| crystal | symmetry | theory | atomic volume [Å³/atom] |
|---|---|---|---|
| Sr2Au | Pnnm | r²SCAN | 41.5 |